Simulation summary

When a pair made of gallium incorporated on the silicon sublattice and gallium incorporated on the silicon sublattice in 4H-SiC (lowest-energy configuration for each charge state) is calculated with DD-r2SCAN (remark: not checked against measurements), the relaxation volume ΔV$_{rel}$ of the -1 charge state, Fermi energy at the valence band edge is 8.7 Å3, the ΔV$_{rel}$ (q = -1, E$_{F}$ = E$_{C}$) is 8.2 Å3, the rate of change of the formation energy with equibiaxial tensile strain in (001), charge -1, Fermi level at the top of the valence band is -155 meV/%, the strain derivative of the defect formation energy for uniaxial stress along [100] (tensile strain positive), charge state -1, E$_{F}$ at the VBM, minimum over defect orientations is -95 meV/% and the strain coefficient of the formation energy (tension positive) for uniaxial loading along [100] with free lateral relaxation, most positive over orientations, charge -1, Fermi level at E$_{V}$ is 5 meV/%.

We ran HSE06 on a pair made of fluorine incorporated on the oxygen sublattice and aluminum incorporated on the silicon sublattice in zircon-type ZrSiO$_{4}$ (lowest-energy configuration for each charge state) (remark: not checked against measurements) and found that its relaxation volume ΔV$_{rel}$ of the -1 charge state, Fermi energy at the valence band edge is 9.5 Å3 and its ΔV$_{rel}$ (q = -1, E$_{F}$ = E$_{C}$) is 5.1 Å3.

When Mn on Ga's site next to interstitial Li in wurtzite GaN (P63mc) (in its lowest form at each charge) is calculated with r2SCAN (remark: not checked against measurements), the defect relaxation volume for q = 0 is 8.1 Å3, the biaxial strain coefficient of the formation energy, (001) plane, tensile strain positive, charge state q = 0 is -165 meV/%, the rate of change of the formation energy with uniaxial-stress tensile strain along [100], q = 0, lowest value over orientations is -60 meV/% and the rate of change of the formation energy with uniaxial-stress tensile strain along [100], q = 0, highest value over orientations is -47 meV/%.

When a pair made of a vacancy on the nitrogen sublattice and silicon incorporated on the boron sublattice in BN (F-43m, No. 216) (lowest-energy configuration for each charge state) is calculated with DD-r2SCAN (remark: not checked against measurements), the relaxation volume ΔV$_{rel}$ of the +2 charge state, Fermi energy at the valence band edge is 5.0 Å3, the ΔV$_{rel}$ (q = +2, E$_{F}$ = E$_{C}$) is 6.2 Å3, the rate of change of the formation energy with equibiaxial tensile strain in (001), charge +2, Fermi level at the top of the valence band is -201 meV/%, the strain derivative of the defect formation energy for uniaxial stress along [110] (tensile strain positive), charge state +2, E$_{F}$ at the VBM, minimum over defect orientations is -151 meV/% and the strain coefficient of the formation energy (tension positive) for uniaxial loading along [110] with free lateral relaxation, most positive over orientations, charge +2, Fermi level at E$_{V}$ is -53 meV/%.

We ran DD-r2SCAN on Ge on Al's site next to Hf on Al's site in α-Al2O3 (R-3c) (in its lowest form at each charge) (remark: not checked against measurements) and found that its relaxation volume ΔV$_{rel}$ of the -2 charge state, Fermi energy at the valence band edge is 28.0 Å3, its ΔV$_{rel}$ (q = -2, E$_{F}$ = E$_{C}$) is 11.9 Å3, its rate of change of the formation energy with equibiaxial tensile strain in (001), charge -2, Fermi level at the top of the valence band is -1214 meV/% and its strain coefficient of the formation energy for uniaxial stress along [100], tension positive, charge state q = -2, E$_{F}$ = VBM is -428 meV/%.

When titanium incorporated on the boron sublattice in zinc-blende BAs (lowest-energy configuration for each charge state) is calculated with HSE06 (remark: not checked against measurements), the relaxation volume ΔV$_{rel}$ of the +1 charge state, Fermi energy at the valence band edge is 14.2 Å3, the ΔV$_{rel}$ (q = +1, E$_{F}$ = E$_{C}$) is 13.1 Å3, the rate of change of the formation energy with equibiaxial tensile strain in (001), charge +1, Fermi level at the top of the valence band is -196 meV/%, the strain derivative of the defect formation energy for uniaxial stress along [110] (tensile strain positive), charge state +1, E$_{F}$ at the VBM, minimum over defect orientations is -170 meV/% and the strain coefficient of the formation energy (tension positive) for uniaxial loading along [110] with free lateral relaxation, most positive over orientations, charge +1, Fermi level at E$_{V}$ is -22 meV/%.

We ran HSEsol on a pair made of lutetium incorporated on the hafnium sublattice and fluorine incorporated on the oxygen sublattice in monoclinic HfO$_{2}$ (P2$_{1}$/c, No. 14) (lowest-energy configuration for each charge state) (remark: not checked against measurements) and found that its defect relaxation volume for q = 0 is 4.8 Å3, its biaxial strain coefficient of the formation energy, (001) plane, tensile strain positive, charge state q = 0 is -79 meV/% and its dE_f/dε (uniaxial stress ∥ [100], tensile ε > 0, q = 0) is -35 meV/%.

We ran HSE06 on Al on Si's site next to interstitial Cu in α-quartz SiO2 (P3221) (in its lowest form at each charge) (remark: not checked against measurements) and found that its defect relaxation volume for q = 0 is 21.5 Å3, its biaxial strain coefficient of the formation energy, (001) plane, tensile strain positive, charge state q = 0 is -94 meV/%, its rate of change of the formation energy with uniaxial-stress tensile strain along [100], q = 0, lowest value over orientations is -57 meV/% and its rate of change of the formation energy with uniaxial-stress tensile strain along [100], q = 0, highest value over orientations is -30 meV/%.

We ran DD-r2SCAN on a pair made of tungsten incorporated on the hafnium sublattice and lanthanum incorporated on the hafnium sublattice in ZrHfO$_{4}$ (Pc, No. 7) (alloy with ordered site occupancies, energetically preferred defect structure taken separately for each charge) (remark: not checked against measurements) and found that its relaxation volume ΔV$_{rel}$ of the +1 charge state, Fermi energy at the valence band edge is 9.4 Å3, its ΔV$_{rel}$ (q = +1, E$_{F}$ = E$_{C}$) is 11.5 Å3, its rate of change of the formation energy with equibiaxial tensile strain in (001), charge +1, Fermi level at the top of the valence band is -202 meV/% and its strain coefficient of the formation energy for uniaxial stress along [100], tension positive, charge state q = +1, E$_{F}$ = VBM is -86 meV/%.

We ran r2SCAN on one I atom captured by the Ir monovacancy in IrSi (Pnma, No. 62) (iodine with 6 Si and 4 Ir in its coordination shell) (remark: rough, from a coarse k-mesh) and found that its relaxation volume ΔV$_{rel}$ is 16.8 Å3.

We ran r2SCAN on a pair made of indium incorporated on the tin sublattice and fluorine incorporated on the oxygen sublattice in rutile SnO$_{2}$ (lowest-energy configuration for each charge state) (remark: not checked against measurements) and found that its defect relaxation volume for q = 0 is 4.4 Å3, its biaxial strain coefficient of the formation energy, (001) plane, tensile strain positive, charge state q = 0 is -59 meV/% and its dE_f/dε (uniaxial stress ∥ [100], tensile ε > 0, q = 0) is -12 meV/%.

We ran DD-r2SCAN on a pair made of a hydrogen interstitial defect and titanium incorporated on the silicon sublattice in beta-Si$_{3}$N$_{4}$ (lowest-energy configuration for each charge state) (remark: not checked against measurements) and found that its relaxation volume ΔV$_{rel}$ of the -1 charge state, Fermi energy at the valence band edge is 9.6 Å3, its ΔV$_{rel}$ (q = -1, E$_{F}$ = E$_{C}$) is 7.3 Å3, its rate of change of the formation energy with equibiaxial tensile strain in (001), charge -1, Fermi level at the top of the valence band is -173 meV/%, its strain derivative of the defect formation energy for uniaxial stress along [100] (tensile strain positive), charge state -1, E$_{F}$ at the VBM, minimum over defect orientations is -104 meV/% and its strain coefficient of the formation energy (tension positive) for uniaxial loading along [100] with free lateral relaxation, most positive over orientations, charge -1, Fermi level at E$_{V}$ is -14 meV/%.

When a pair made of a vacancy on the gallium sublattice and tin incorporated on the gallium sublattice in zinc-blende GaP (in the lowest-energy configuration along its migration path) is calculated with HSE06 (remark: a rival form or path lies close; not checked against measurements), the relaxation volume ΔV$_{rel}$ of the -2 charge state, Fermi energy at the valence band edge is -4.4 Å3 and the ΔV$_{rel}$ (q = -2, E$_{F}$ = E$_{C}$) is 2.0 Å3.

When a pair made of a vacancy on the indium sublattice and tellurium incorporated on the arsenic sublattice in CuAu-type GaInAs$_{2}$ (alloy with ordered site occupancies, energetically preferred defect structure taken separately for each charge) is calculated with HSE06 (remark: not checked against measurements), the relaxation volume ΔV$_{rel}$ of the -1 charge state, Fermi energy at the valence band edge is -16.0 Å3, the ΔV$_{rel}$ (q = -1, E$_{F}$ = E$_{C}$) is -32.6 Å3, the rate of change of the formation energy with equibiaxial tensile strain in (001), charge -1, Fermi level at the top of the valence band is 164 meV/%, the minimum strain derivative of the defect formation energy over orientations, uniaxial tension along [100] of the tetragonal cell, charge state -1, Fermi level at the VBM is 45 meV/% and the maximum strain derivative of the defect formation energy over orientations, uniaxial tension along [100] of the tetragonal cell, charge state -1, Fermi level at the VBM is 115 meV/%.

We ran r2SCAN on B on Si's site next to Y on Hf's site in HfSiO4 (I41/amd) (in its lowest form at each charge) (remark: not checked against measurements) and found that its defect relaxation volume for q = 0 is 5.4 Å3, its biaxial strain coefficient of the formation energy, (001) plane, tensile strain positive, charge state q = 0 is -79 meV/%, its rate of change of the formation energy with uniaxial-stress tensile strain along [100], q = 0, lowest value over orientations is -63 meV/% and its rate of change of the formation energy with uniaxial-stress tensile strain along [100], q = 0, highest value over orientations is -12 meV/%.

We ran r2SCAN on a pair made of a vacancy on the lanthanum sublattice and silicon incorporated on the aluminum sublattice in rhombohedral AlLaO$_{3}$ (lowest-energy configuration for each charge state) (remark: rough, as the host's stress is far from linear; not checked against measurements) and found that its relaxation volume ΔV$_{rel}$ of the -2 charge state, Fermi energy at the valence band edge is -6.9 Å3, its ΔV$_{rel}$ (q = -2, E$_{F}$ = E$_{C}$) is -5.0 Å3, its rate of change of the formation energy with equibiaxial tensile strain in (001), charge -2, Fermi level at the top of the valence band is 201 meV/% and its strain coefficient of the formation energy for uniaxial stress along [100], tension positive, charge state q = -2, E$_{F}$ = VBM is 45 meV/%.